{"formula": "orthorhombic ordered Mg₀.₅Cd₀.₅F₂", "sg": "Cmmm", "case": "+3% biaxial strain in the (010) plane", "xc": "GGA-PBEsol", "atomic volume [Å3/atom]": 13.7}
{"formula": "trigonal intermetallic PdNiSn₂", "sg": "P3̄m1", "xc": "PBE+rVV10L", "remark": "doubtful: it includes the strain energy of another functional's geometry", "E_f [eV/atom]": -0.40}
{"formula": "tetragonal ordered InP₀.₅As₀.₅", "sg": "P4̄m2", "xc": "MACE-MPA-0 (machine-learned potential)", "atomic volume [Å3/atom]": 28.1}
{"formula": "orthorhombic potassium magnesium chromium fluoride (K₂MgCrF₇)", "sg": "Imma", "xc": "PBE+U", "E_f [eV/atom]": -3.34}
{"formula": "monoclinic copper aluminum boride (CuAl₂B₆)", "sg": "C2/m", "xc": "optB88-vdW", "electronic density of states near the Fermi level (within about 0.2 eV) [states/eV per atom]": 0.174}
{"formula": "orthorhombic intermetallic PdAuSn₈", "sg": "C222", "case": "-0.75% biaxial strain in the (001) plane", "xc": "GGA-PBE", "atomic volume [Å3/atom]": 25.2}
{"formula": "trigonal hafnium vanadium selenide (HfVSe₄)", "sg": "P3̄m1", "case": "-2% biaxial strain in the (0001) plane", "xc": "PBE+D3(BJ)", "net magnetic moment μ [μB per atom]": 0.17}
{"formula": "rhombohedral ruthenium cobalt nickel silicide (Ru₂Co₂NiSi₁₀)", "sg": "R3m", "case": "+3% biaxial strain in the (0001) plane, other dimensions held", "xc": "GGA-PBEsol", "electronic density of states near the Fermi level (within about 0.4 eV) [states/eV per atom]": 0.404, "elastic strain energy [meV per atom]": 28.38, "average in-plane stress (σxx + σyy)/2 (tensile > 0) [GPa]": 10.40}